Calculated properties

## amorphous InGaZnO_x (In/Ga/Zn molar ratio 3/1/1), O atom (bonded to 4 In; 3.30 Å from the defect) at an O vacancy holding one H (charge -1; as H on metal; the missing O was bonded to 2 In and 1 Ga; nearest metals In at 2.0 Å, Ga at 2.2 Å, In at 2.3 Å, In at 3.4 Å and Ga at 3.6 Å)
r2SCAN results
remark: not checked against measurements; a learned potential made the glass; metals trap two of the electrons, and in HSE06 such forms are almost never as stable as charge +1; without the cell's charged background, about 0.2 eV higher per unit of positive charge; with the core hole its sign may differ
initial-state O 1s core-level binding energy shift relative to the O average in the defect-free film: 0.75 eV
O 1s binding energy shift in the initial-state approximation, relative to the same atom without the defect: 0.04 eV

## SiH2Cl2 adsorbed on Ge(110), with one H on each top Ge atom, coverage 0.74 per nm², intact
r²SCAN+rVV10 results
net QTAIM charge of the adsorbate: -0.01 e
adsorption-induced vacuum level shift: -0.05 eV

## amorphous InGaZnO_x (In/Ga/Zn molar ratio 5/1/3), In atom (bonded to 5 O; 3.52 Å from the defect) at an O vacancy (charge 0; the missing O was bonded to 2 In and 2 Zn; nearest metals Zn at 1.5 Å, In at 1.9 Å, In at 2.0 Å, Zn at 2.9 Å and Zn at 3.5 Å)
r2SCAN results
remark: not checked against measurements; a learned potential made the glass; the structure isn't a minimum in HSE06; with the core hole its sign may differ
initial-state In 1s core-level binding energy shift relative to the In average in the defect-free film: 0.02 eV
In 1s binding energy shift in the initial-state approximation, relative to the same atom without the defect: -0.04 eV

## bare (110)-oriented tantalum surface, surface Ta atom (bonded to 10 Ta, and to N of the adsorbate; 0.2 Å above the adsorbate-free surface's top heavy atom; one of 2 alike) beside reacted N2O (split into N2 (on Ta) and O (on Ta)), areal coverage of 0.81 per square nanometer
r²SCAN on r²SCAN+rVV10 geometries results
remark: other products may be lower
net Bader charge of the tantalum atom in the ground state: 0.36 e
Ta Bader charge (core-hole state, incl. hole charge): -0.32 e

## reaction Zr(MeCp)(CH3)* → Zr(MeCp)* + CH3* on Si-terminated ZrSi2(021) (axes c < a < b)
r²SCAN+rVV10//rev-vdW-DF2 results
remark: the same calculation in rev-vdW-DF2 missed its lab check
forward activation barrier from the adsorbed reactant: 0.22 eV

## hydroxyl-covered m-HfO2(-111) with terminal OH at 2.3/nm², bridging OH at 2.3/nm² and H2O at 2.3/nm², Zn atom (in C2H5Zn; bonded to C, and to 3 O of the surface) of the adsorbed product of the step O-H* + ZnEt2 → O-ZnEt* + C2H6, areal coverage of 0.76 per square nanometer
r²SCAN ΔSCF on r²SCAN+rVV10 geometries results
remark: its lab check passed, but had no case like this; its calibration, in a metal, may not carry over; the product may have lower forms
Zn 2p3/2 BE (vs. E_vac of the adsorbate-free surface, one-point calibration to experiment): 1026.21 eV

## step HfCl4* + SiI3* → HfCl3* + SiClI3* on the Si-terminated (210) facet of HfSi (axes b < c < a)
rev-vdW-DF2 results
remark: close to its periodic image, so may depend on the cell's size; the barrier may be too low, as DFT didn't follow the whole path; a much lower path may exist
hafnium-chlorine distance in the activated complex (bond being broken): 3.76 angstrom
r(Cl···Si) of the newly forming bond in the transition structure: 2.30 angstrom
transition-state imaginary-mode wavenumber with immobile slab atoms, sign dropped: 35 1/cm
total net Bader charge of the adsorbed species in the TS geometry: -1.10 e
ZPE difference between transition state and initial state: 0.00 eV

## amorphous In-Ga-Zn oxide (In:Ga:Zn = 3:1:2), In atom (bonded to 6 O; to 5 O without the defect; 3.86 Å from the defect) at an O vacancy (charge +2; the missing O was bonded to 1 In, 2 Ga and 1 Zn; nearest metals Zn at 2.2 Å, Ga at 2.3 Å, Ga at 2.4 Å, In at 2.5 Å and Zn at 3.4 Å)
HSE06 on r²SCAN geometries results
remark: such values missed their lab check, which had only other elements; a learned potential made the glass
¹¹⁵In quadrupolar coupling constant C_Q: -217 MHz

## TaF5* on TaSi2(10-12) (Si-terminated) with 13.8 H per nm² pre-adsorbed, supercell area of 1.53 nm²
RPBE//rev-vdW-DF2 results
remark: the same calculation in rev-vdW-DF2 missed its lab check on clean surfaces
energy of adsorption (negative = exothermic): -0.01 eV

## O3 on GaN(10-10) with NH2 on all top Ga sites and H on all top N sites, one per site, undissociated, 1.01 molecules/nm²
r²SCAN+rVV10 results
remark: not checked against measurements; at best metastable, as a reacted form is lower in r2SCAN+rVV10
adsorption energy, defined as E(adsorbate/surface) − E(surface) − E(free adsorbate): -0.72 eV

## gas-phase dissociative electron attachment e⁻ + ZrCpBr2 → ZrCpBr⁻ + Br
CCSD(T)//ωB97X-D3(BJ) results
remark: not checked against measurements; a ground state's spin is unsure
thermodynamic threshold energy at 0 K: 3.62 eV

## amorphous InGaZnO_x (In/Ga/Zn molar ratio 3/2/1), O atom (bonded to 3 In and 1 Ga at 1.91 to 2.45 Å), undefected host, quenched structure no. 7
HSE06 on r²SCAN geometries results
remark: such values missed their lab check; a learned potential made the glass; the sign means little, as η is near 1
NQCC C_Q for ¹⁷O: -4.16 MHz